formula, symmetry, theory, result
Mn2CoZnF8, No. 10, GGA-PBE, mean distance from Co to its 6 nearest neighbours 2.075 Å; mean distance from Mn to its 6 nearest neighbours 2.145 Å
LaCo3Ni2, No. 65, GGA-PBEsol, mean distance from Co to its 6 nearest neighbours 2.410 Å